First-principles data

Crystal & Symmetry & Case & Theory & WGP extinction ratio at 254 nm [dB] & Wire-grid transmittance T at λ = 254 nm [%] \\
\hline
CaLaAgSe3 & Pnma & gap: HSE06, wavelength: 254, period: 100, width: 30, height: 150 & Meep, on r²SCAN with the gap of HSE06 & 52.6 & 43 \\